Simulation summary

BaCu<sub>2</sub>MnCl<sub>8</sub> (space group #12); r2SCAN+U+rVV10; average Bader charge of Ba: 1.65 e; average Bader charge of Cu: 0.99 e; average Bader charge of Mn: 1.50 e; average Bader charge of Cl: -0.64 e
AgZrVO<sub>5</sub> (space group #15); DFT-r2SCAN; average Bader charge of Ag: 0.72 e; average Bader charge of Zr: 2.73 e; average Bader charge of V: 2.29 e; average Bader charge of O: -1.15 e
Rb2MnFeH6 (space group P-3m1); DFT-r2SCAN; average Bader charge of Rb: 0.80 e; average Bader charge of Mn: 1.03 e; average Bader charge of Fe: 0.46 e; average Bader charge of H: -0.52 e
MgNi2WO6 (space group R3); r2SCAN+U; average Bader charge of Mg: 1.77 e; average Bader charge of Ni: 1.33 e; average Bader charge of W: 3.21 e; average Bader charge of O: -1.28 e
Ca<sub>2</sub>IrZnN (space group #123); DFT-r2SCAN; average Bader charge of Ca: 1.37 e; average Bader charge of Ir: -0.53 e; average Bader charge of Zn: -0.84 e; average Bader charge of N: -1.38 e
CaAg2MnBr6 (space group R-3); r2SCAN+U+rVV10; average Bader charge of Ag: 0.51 e; average Bader charge of Ca: 1.56 e; average Bader charge of Mn: 1.38 e; average Bader charge of Br: -0.66 e
ZrAu4In (space group Cmmm); DFT-r2SCAN; average Bader charge of Zr: 1.83 e; average Bader charge of Au: -0.67 e; average Bader charge of In: 0.87 e
Y<sub>3</sub>Ir<sub>4</sub>Sn<sub>4</sub> (space group #71); DFT-r2SCAN; average Bader charge of Y: 1.77 e; average Bader charge of Ir: -1.34 e; average Bader charge of Sn: 0.01 e
NiRuP<sub>4</sub> (space group #10); DFT-r2SCAN; average Bader charge of Ni: 0.22 e; average Bader charge of Ru: 0.18 e; average Bader charge of P: -0.10 e
K<sub>2</sub>Cu<sub>2</sub>TiS<sub>4</sub> (space group #132); DFT-r2SCAN; average Bader charge of K: 0.83 e; average Bader charge of Cu: 0.46 e; average Bader charge of Ti: 1.69 e; average Bader charge of S: -1.07 e
NaAg<sub>2</sub>SbCl<sub>6</sub> (space group #146); r2SCAN+rVV10; average Bader charge of Na: 0.89 e; average Bader charge of Ag: 0.62 e; average Bader charge of Sb: 1.71 e; average Bader charge of Cl: -0.64 e
C<sub>18</sub>H<sub>6</sub>Mn<sub>3</sub>O<sub>12</sub> (space group #14); r2SCAN+rVV10; average Bader charge of Mn: 1.60 e; average Bader charge of H: 0.09 e; average Bader charge of C: 0.56 e; average Bader charge of O: -1.29 e
Cu2HfIn (space group P63/mmc); DFT-r2SCAN; average Bader charge of Cu: -0.73 e; average Bader charge of Hf: 1.56 e; average Bader charge of In: -0.09 e
SiO2 (space group P213); DFT-r2SCAN; average Bader charge of Si: 3.37 e; average Bader charge of O: -1.69 e
inverse trirutile V<sub>2</sub>WO<sub>6</sub>; r2SCAN+U; average Bader charge of V: 2.01 e; average Bader charge of W: 3.23 e; average Bader charge of O: -1.21 e
Y<sub>3</sub>SbS<sub>6</sub> (space group #36); DFT-r2SCAN; average Bader charge of Y: 2.05 e; average Bader charge of Sb: 1.25 e; average Bader charge of S: -1.23 e
La<sub>3</sub>Si<sub>5</sub> (space group #63); DFT-r2SCAN; average Bader charge of La: 1.35 e; average Bader charge of Si: -0.81 e
Ti<sub>2</sub>NiP<sub>5</sub> (space group #62); DFT-r2SCAN; average Bader charge of Ti: 1.51 e; average Bader charge of Ni: 0.01 e; average Bader charge of P: -0.61 e
Mg2RhIr5B2 (space group P4/mbm); DFT-r2SCAN; average Bader charge of Mg: 1.66 e; average Bader charge of Rh: -0.05 e; average Bader charge of Ir: -0.72 e; average Bader charge of B: 0.17 e
La<sub>6</sub>Ge<sub>2</sub>SiSe<sub>3</sub> (space group #12); r2SCAN+rVV10; average Bader charge of La: 1.60 e; average Bader charge of Ge: -1.82 e; average Bader charge of Si: -1.84 e; average Bader charge of Se: -1.37 e
MgTi<sub>2</sub>Ta (space group #123); DFT-r2SCAN; average Bader charge of Ti: 0.42 e; average Bader charge of Ta: -1.68 e
Sr<sub>5</sub>As<sub>4</sub> (space group #64); r2SCAN+rVV10; average Bader charge of Sr: 1.38 e; average Bader charge of As: -1.73 e
AgTa4S8 (space group P63/mmc); DFT-r2SCAN; average Bader charge of Ag: 0.57 e; average Bader charge of Ta: 1.80 e; average Bader charge of S: -0.97 e
Sc3Ni6Ge2 (space group Im-3m); DFT-r2SCAN; average Bader charge of Sc: 1.46 e; average Bader charge of Ni: -0.48 e; average Bader charge of Ge: -0.65 e
Mg5Pd4In4 (space group I4/m); DFT-r2SCAN; average Bader charge of Mg: 1.51 e; average Bader charge of Pd: -1.90 e; average Bader charge of In: 0.01 e
TiNi<sub>6</sub>In (space group #123); DFT-r2SCAN; average Bader charge of Ti: 1.46 e; average Bader charge of Ni: -0.33 e; average Bader charge of In: 0.54 e
SrNi9P5 (space group P63/mmc); DFT-r2SCAN; average Bader charge of Sr: 1.48 e; average Bader charge of Ni: 0.07 e; average Bader charge of P: -0.43 e
RbTlCuBr4 (space group P21); r2SCAN+U+rVV10; average Bader charge of Rb: 0.84 e; average Bader charge of Tl: 0.72 e; average Bader charge of Cu: 0.74 e; average Bader charge of Br: -0.58 e
Sc<sub>2</sub>Fe<sub>9</sub>Al<sub>8</sub> (space group #166); DFT-r2SCAN; average Bader charge of Sc: 1.52 e; average Bader charge of Fe: -1.33 e; average Bader charge of Al: 1.12 e
K<sub>2</sub>ThSeS<sub>2</sub> (space group #12); r2SCAN+rVV10; average Bader charge of K: 0.81 e; average Bader charge of Th: 2.34 e; average Bader charge of Se: -1.30 e; average Bader charge of S: -1.32 e
ScHf<sub>2</sub>Ni<sub>4</sub>Ge<sub>2</sub>Si<sub>2</sub> (space group #71); DFT-r2SCAN; average Bader charge of Sc: 1.52 e; average Bader charge of Hf: 1.68 e; average Bader charge of Ni: -0.57 e; average Bader charge of Ge: -1.11 e; average Bader charge of Si: -0.20 e
MoPt<sub>9</sub>Cu<sub>2</sub> (space group #123); DFT-r2SCAN; average Bader charge of Mo: 1.30 e; average Bader charge of Pt: -0.25 e; average Bader charge of Cu: 0.47 e